| Crystal | Space group | System | Theory | Remark | Total spin moment per cell [μB] | Largest local spin magnetic moment μ_spin [μB] |
|---|---|---|---|---|---|---|
| LaAlSe₃ (lanthanum aluminum selenide) | C2/m, monoclinic | As replacing Se (As_Se) (next to 2 Al), sublattice concentration 1/18 | vdW-DF-C09 | - | 0.998 | 0.407 |
| Sb2 Sn1 Te4 | R3̄m, rhombohedral | Nb replacing Sn (Nb_Sn), sublattice concentration 1/4 | rVV10 | doubtful: the moment doesn't fit the electron count, so bands are partly filled on this k-mesh | 2.852 | 1.860 |
| Ge2 O8 Sc1 Ta1 | I4̄, tetragonal | neutral Ta-on-Ge antisite (Ta_Ge) (site 1 of 2), cell size N_atoms = 24 | DFT-r2SCAN | - | 1 | 0.434 |
| wolframite-type ScNbO₄ | - | Ru replacing Sc (Ru_Sc), sublattice concentration 1/4 | DFT-PBEsol | - | 1 | 0.638 |